DFT results

PtNiCu$_{2}$(010) surface (space group C2/m), 7.9-Å-thick slab
functional: optB88-vdW
work function: 4.8 eV

WMo2ReSe8 (space group Pmm2)
functional: PBE+D3(BJ)
density of states within about 0.4 eV of the Fermi level: 0.226 states/eV per atom

CaPtGa(010) surface (space group Pnma), 4.4-Å-thick slab
functional: PBEsol
remark: doubtful
density of states within about 0.2 eV of the Fermi level: 0.403 states/eV per atom

IrCo$_{3}$Si$_{4}$ (space group R3), neutral vacancy on the Ir sublattice (V$_\text{Ir}$), supercell size: 32 atoms, reference: pure elements
functional: AM05
remark: doubtful: it includes the strain energy of another functional's geometry
formation energy: 1.8 eV

Pt4Te5S3, sheet
functional: HSE06@PBE
remark: doubtful
electron affinity: 4.0 eV

Mg$_{4}$TeO$_{7}$ (space group F-43m), substitutional Al on the Mg site (Al$_\text{Mg}$), 1 of 8 replaced
functional: PBEsol
lattice constant a: 8.613 Å
mean distance from the doped site to its 4 nearest neighbours: 1.781 Å
change in volume per atom: 0.452 %

BaCd$_{2}$Sb$_{2}$(11-20) surface (space group P-3m1), 4.9-Å-thick slab
functional: MACE-MPA-0 (machine-learned potential)
surface energy: 0.4 J/m²

MoN (space group P63/mmc), (10-10) surface, 12.4 Å film
functional: PBEsol
remark: doubtful: it includes the strain energy of another functional's geometry
surface energy: 2.5 J/m²

ordered GeSb$_{2}$Se$_{1.5}$Te$_{2.5}$ (space group Cm), 2D sheet, 1 ML
functional: r2SCAN+rVV10
electron effective mass: 0.14 electron masses

BiSbSeTe2 (space group Pm), sheet, 1 layer
functional: PET-OMAD-S+D3(BJ) (machine-learned potential)
cleavage energy: 0.8 J/m²

PbSrTi$_{2}$O$_{6}$ (space group P4/mmm)
functional: PBE
volume: 12 Å³ per atom

CoNiAs$_{2}$ (space group P-3m1)
functional: PBEsol
remark: doubtful: it includes the strain energy of another functional's geometry
formation energy: -0.2 eV per atom